Calculated properties

With r²SCAN, we obtain for an Y₀.₆Si₀.₄O₁.₇/4H-SiC gate stack (remark: a learned potential made the glass) a density ρ of the insulating film of 4.061 g/cm^3 and a high-frequency dielectric constant of the insulator of 3.127. With r²SCAN, we obtain for a La₀.₉Hf₀.₁O₀.₉₄N₀.₄/4H-SiC gate stack (remark: a learned potential made the glass) a density ρ of the insulating film of 6.049 g/cm^3 and a high-frequency dielectric constant of the insulator of 4.835. Calculations on a SiO₂/AlGaAs₂ gate stack with r²SCAN (remark: a learned potential made the glass; this method failed its lab check) yield a density ρ of the insulating film of 2.308 g/cm^3 and a high-frequency dielectric constant of the insulator of 2.179. With r²SCAN, we obtain for a Ca₀.₆Si₀.₄O₁.₄/ML WSe₂ gate stack (remark: a learned potential made the glass; this method failed its lab check) a density ρ of the insulating film of 2.735 g/cm^3 and a high-frequency dielectric constant of the insulator of 2.666. Calculations on a P₀.₉Ta₀.₁O₂.₅/GaN gate stack with r²SCAN (remark: a learned potential made the glass) yield a density ρ of the insulating film of 2.256 g/cm^3 and a high-frequency dielectric constant of the insulator of 2.080. With r²SCAN, we obtain for a Hf₀.₆Si₀.₄O₂/ML WSe₂ gate stack (remark: a learned potential made the glass; this method failed its lab check) a density ρ of the insulating film of 5.675 g/cm^3 and a high-frequency dielectric constant of the insulator of 3.046. Calculations on amorphous Zn0.7Zr0.3O1.3 on GaN with r²SCAN (remark: a learned potential made the glass) yield a density ρ of the insulating film of 5.411 g/cm^3 and a high-frequency dielectric constant of the insulator of 4.163. Calculations on amorphous Ga0.6Nb0.4O1.9 on GaN with r²SCAN (remark: a learned potential made the glass) yield a density ρ of the insulating film of 4.252 g/cm^3 and a high-frequency dielectric constant of the insulator of 3.508. Calculations on a Ga₀.₈Y₀.₂O₁.₅/4H-SiC gate stack with r²SCAN (remark: a learned potential made the glass) yield a density ρ of the insulating film of 5.031 g/cm^3 and a high-frequency dielectric constant of the insulator of 3.454. Calculations on amorphous Al0.5Hf0.5O1.5N0.17 on 4H-SiC with r²SCAN (remark: a learned potential made the glass) yield a density ρ of the insulating film of 6.534 g/cm^3 and a high-frequency dielectric constant of the insulator of 3.666. Calculations on an Y₀.₅Zr₀.₅O₁.₂₇N₀.₃₂/GaN gate stack with r²SCAN (remark: a learned potential made the glass) yield a density ρ of the insulating film of 5.151 g/cm^3 and a high-frequency dielectric constant of the insulator of 4.635. With r²SCAN, we obtain for a Si₀.₈Al₀.₂O₁.₃₈N₀.₃₅/4H-SiC gate stack (remark: a learned potential made the glass) a density ρ of the insulating film of 2.407 g/cm^3 and a high-frequency dielectric constant of the insulator of 2.462. With r²SCAN, we obtain for a Si₀.₈Zr₀.₂O₂/GaN gate stack (remark: a learned potential made the glass) a density ρ of the insulating film of 2.627 g/cm^3 and a high-frequency dielectric constant of the insulator of 2.398. With r²SCAN, we obtain for a La₂Ti₂O₇/InGaAs₂ gate stack (remark: a learned potential made the glass; this method failed its lab check) a density ρ of the insulating film of 5.027 g/cm^3 and a high-frequency dielectric constant of the insulator of 4.379. With r²SCAN, we obtain for a Ti₀.₆Ge₀.₄O₂/GaN gate stack (remark: a learned potential made the glass) a density ρ of the insulating film of 3.232 g/cm^3 and a high-frequency dielectric constant of the insulator of 3.393. With r²SCAN, we obtain for amorphous In0.6La0.4O1.5 on GaN (remark: a learned potential made the glass) a density ρ of the insulating film of 6.396 g/cm^3 and a high-frequency dielectric constant of the insulator of 4.188.